Simulation summary

When a Zn atom (neighbours O at 1.91, 1.94, 1.95 and 2.12 Å; H at 1.82 Å; nearest metal In at 3.22 Å; 1.82 Å from the defect) at interstitial H (charge 0; as H on metal; nearest metals Zn at 1.8 Å, Ga at 2.7 Å, Zn at 2.8 Å, Ga at 3.1 Å and Ga at 3.2 Å) in melt-quenched amorphous InGaZnO4 (quench rate 3 K/ps) is calculated with r²SCAN (remark: a learned potential made the glass; this form is never the stable one in HSE06), the s-channel spin population in the atom's projector augmented-wave sphere is -0.013 electrons, the p spin population ρp inside the atom's PAW sphere is 0.008 electrons and the net spin of d character in the atom's projector augmented-wave sphere is 0.072 electrons.